Calculations on the (110) surface of RhAuCu2 (P4/mmm) (3.9 Å film) with hybrid DFT (HSE06) yield a calculated electronic band gap of 0.00 eV.